Formula & Symmetry & Case & Functional & Substitution energy [eV] \\
\hline
InAl2N2As & Cm & carbon atom occupying a nitrogen lattice site (site 1 of 4), 1/12 substitution & PET-OMAD-S (machine-learned potential) & 2.35 \\